First-principles data

HSE06 defect energies in mass action predicts that SiC (polytype 4H, dopant Al, dopant concentration 10^20.25/cm³, growth temp. 2000 °C, anion share 1) has a log10 of the holes per cm³ of 19.29, a log10 of the compensating charge per cm³ of 17.55 and a supersaturation of 0.147 eV.
r²SCAN predicts that GaSb with Be impurities at 10^18.5 cm⁻³, grown at 600 °C under conditions corresponding to 0.5 on a scale from anion-poor (0) to anion-rich (1) has a log10 of the holes per cm³ of 18.68, an acceptor level of 0.00997 eV, a log10 of the solubility per cm³ of 20.30 and a supersaturation of -0.610 eV.